Formula	Symmetry	Functional	Result
Ti2MnIr2CuGa2	P-4m2	r2SCAN	calculated electronic band gap E_g with SOC included 0.00 eV
Ag2SiTe3	Imm2, No. 44	HSE06	calculated electronic band gap E_g with SOC included 0.00 eV
InSbTe4	C2/m	HSE06	calculated electronic band gap E_g with SOC included 0.00 eV
InCu2Te2S	Cc, No. 9	HSE06	calculated electronic band gap E_g with SOC included 0.00 eV
SnRh4TiMg2	P4/mmm, No. 123	r2SCAN	calculated electronic band gap E_g with SOC included 0.00 eV
BiSn2	Fmmm, No. 69	r2SCAN+rVV10	calculated electronic band gap E_g with SOC included 0.00 eV
Sb3TeSe3	I-43m, No. 217	HSE06	calculated electronic band gap E_g with SOC included 0.00 eV
Sn2AgPdLa	P4/nmm, No. 129	r2SCAN	calculated electronic band gap E_g with SOC included 0.00 eV
AuPdNb3	I4mm, No. 107	r2SCAN	calculated electronic band gap E_g with SOC included 0.00 eV
Sb8S9	R-3m, No. 166	HSE06	calculated electronic band gap E_g with SOC included 0.00 eV
MnV3Ta2	R-3m, No. 166	r2SCAN	calculated electronic band gap E_g with SOC included 0.00 eV
La5GeBi2	Pnma, No. 62	r2SCAN+rVV10	calculated electronic band gap E_g with SOC included 0.00 eV
LiSr3PtO6	R-3c	r2SCAN	calculated electronic band gap E_g with SOC included 0.00 eV
Y4FeTe	Pnma	r2SCAN	calculated electronic band gap E_g with SOC included 0.00 eV
Ir3Ru	I4/mmm, No. 139	r2SCAN	calculated electronic band gap E_g with SOC included 0.00 eV
TaTi5O12	C2/m, No. 12	GW (G0W0 from HSE06)	calculated electronic band gap E_g with SOC included 1.00 eV; magnitude of the valence-band-edge exchange splitting 2.91 eV; magnitude of the conduction-band-edge exchange splitting 0.05 eV; quasiparticle weight at the valence band maximum 0.72; Z_CBM 0.75
Al3Ir2NiHf3	P-62m, No. 189	r2SCAN	calculated electronic band gap E_g with SOC included 0.00 eV
LuRhPo	F-43m	r2SCAN	calculated electronic band gap E_g with SOC included 0.00 eV
NbTaLaGe2	I-4m2, No. 119	r2SCAN	calculated electronic band gap E_g with SOC included 0.00 eV
Ta4AgS8	P63/mmc, No. 194	HSE06	calculated electronic band gap E_g with SOC included 0.00 eV
VW4Ir5	P4/mmm	r2SCAN	calculated electronic band gap E_g with SOC included 0.00 eV
Cs4Y3PaS8	R-3m	r2SCAN+rVV10	calculated electronic band gap E_g with SOC included 0.00 eV
Au2BaSiTe4	I-42m, No. 121	HSE06	calculated electronic band gap E_g with SOC included 0.00 eV
Ga3AuLa2	Pmm2, No. 25	r2SCAN	calculated electronic band gap E_g with SOC included 0.00 eV
BiAlPd2	P4/mmm, No. 123	HSE06	calculated electronic band gap E_g with SOC included 0.00 eV
InAuPd14	Amm2, No. 38	r2SCAN	calculated electronic band gap E_g with SOC included 0.00 eV
Sn2Te2Se	R-3m, No. 166	r2SCAN+rVV10	calculated electronic band gap E_g with SOC included 0.00 eV
Hf5ScN4	C2/m, No. 12	r2SCAN	calculated electronic band gap E_g with SOC included 0.00 eV
Au2PdFe	P4/mmm, No. 123	r2SCAN	calculated electronic band gap E_g with SOC included 0.00 eV
Y4Sb3P	Cmmm, No. 65	HSE06	calculated electronic band gap E_g with SOC included 0.00 eV
HfYGe4	Amm2, No. 38	r2SCAN	calculated electronic band gap E_g with SOC included 0.00 eV
Ga2Au2Y	I4/mmm, No. 139	r2SCAN	calculated electronic band gap E_g with SOC included 0.00 eV